First-principles data

ordered In0.6Ga0.4As [Cm], (100) biaxial strain, ε = -2% by DFT-PBE -> energy relative to the unstrained cell 8.022 meV/atom, mean in-plane stress, positive in tension -2.268 GPa
Ge3Si2Sn [P3m1], -1.5% uniaxial deformation along [1-100] by MACE-MPA-0 (machine-learned potential) -> energy relative to the unstrained cell 1.498 meV/atom, uniaxial stress, positive in tension -1.318 GPa
beta-N4Si3 [P63/m], (10-10) biaxial strain, ε = -2.4% by RPBE -> energy relative to the unstrained cell 18.22 meV/atom, mean in-plane stress, positive in tension -11.63 GPa
B5NP4 [Cm], -3% uniaxial strain along [010], other dimensions held by PET-OMat-S (machine-learned potential) -> energy relative to the unstrained cell 11.73 meV/atom, uniaxial stress, positive in tension -12.33 GPa
potassium sodium chloride K2NaCl3 [P-3m1], ε_biax = +2.4% in the (0001) plane, all other strains zero by SevenNet-l3i5 (machine-learned potential) -> energy relative to the unstrained cell 3.874 meV/atom, mean in-plane stress, positive in tension 0.841 GPa
calcium cobalt oxide CaCo2O4 [Cmcm], (001) biaxial strain, ε = -2.25% by DFT (LDA) (remark: doubtful) -> energy relative to the unstrained cell 10.14 meV/atom
ordered Sn0.0625Ge0.1875Si0.75 [R3m], (0001) biaxial strain, ε = -0.75% by PET-MAD-S 1.6 (machine-learned potential) -> energy relative to the unstrained cell 1.371 meV/atom, mean in-plane stress, positive in tension -1.381 GPa
ordered Cd0.5Hg0.5Se [R3m], (0001) biaxial strain, ε = -3% by DFT-r2SCAN -> energy relative to the unstrained cell 14.37 meV/atom, mean in-plane stress, positive in tension -2.552 GPa
nickel aluminum antimonide Ni3Al2Sb2 [Cm], [001], [010] shear strain component = +2.4% by MACE-MPA-0 (machine-learned potential) -> energy relative to the unstrained cell 1.741 meV/atom, shear stress 1.431 GPa
rhombohedral BiFeO3, +3% uniaxial deformation along [0001] by DFT-PBEsol (remark: not the ground state; doubtful) -> energy relative to the unstrained cell 3.012 meV/atom, uniaxial stress, positive in tension 3.110 GPa
S2Se2VW, ultrathin sheet, +4% in-plane uniaxial strain perpendicular to the shortest lattice vector by PET-MAD-S 1.6 (machine-learned potential) -> energy relative to the unstrained cell 14.07 meV/atom, uniaxial stress, positive in tension 3.652 N/m
H2Na2OTe [Pm], -3% uniaxial deformation along [010] by MACE-MPA-0 (machine-learned potential) -> energy relative to the unstrained cell 2.010 meV/atom, uniaxial stress, positive in tension -1.167 GPa
ordered Hf0.5Zr0.5GeO4 [P2], (100) biaxial strain, ε = -0.5% by DFT-PBEsol -> energy relative to the unstrained cell 0.402 meV/atom, mean in-plane stress, positive in tension -1.048 GPa
wurtzite AlSb [P63mc], (11-20) biaxial strain, ε = +1% by SevenNet-l3i5 (machine-learned potential) -> energy relative to the unstrained cell 1.413 meV/atom, mean in-plane stress, positive in tension 0.739 GPa
AlC2CuO6 [R-3], (0001) biaxial strain, ε = -1.5% by MACE-MPA-0 (machine-learned potential) -> energy relative to the unstrained cell 3.682 meV/atom, mean in-plane stress, positive in tension -4.137 GPa
YAl4N5 [R-3m], +2% biaxial strain in the (10-10) plane, other dimensions held by PET-MAD-S 1.6+D3(BJ) (machine-learned potential) -> energy relative to the unstrained cell 13.18 meV/atom, mean in-plane stress, positive in tension 10.77 GPa